Computed values

SiO$_{2}$ (P3$_{1}$21, #152), α-quartz structure, in biaxial tension in (0001), equal strains in the plane, free along its normal by DFT-PBEsol (remark: past the first instability in r2SCAN) => average biaxial true stress at 34% equibiaxial strain 47.4 GPa, average biaxial true stress at 36% equibiaxial strain 50.0 GPa, average biaxial true stress at 38% equibiaxial strain 52.2 GPa, average biaxial true stress at 39% equibiaxial strain 52.3 GPa